transition-state theory on rev-vdW-DF2//r2SCAN+rVV10 gives the reaction Mo(PhEt)2 → Mo(PhEt)* + PhEt* (Mo(PhEt)2 = bis(ethylbenzene)molybdenum) at a full inhibitor layer of acetylacetone (enol) (bound by Hacac → C5H7O2* + ½ H2; 3.3 per nm²) on Mo(110) (clean surface) (1.54 nm² supercell, gas pressure 10 Pa) (remark: not checked against measurements; a structure isn't fully relaxed; from a constrained structure, not a true saddle; its electronic state is in doubt; the inhibitors move aside, over an unknown barrier; with estimated vibrations) a log10 of the forward rate constant from the adsorbed state (s⁻¹) at 250 °C of -71.4.